Pb2SrS3 (space group P-3m1, no. 164), on the lattice of Ba2SrS3 by DD-RSH-CAM → theoretical bandgap 2.01 eV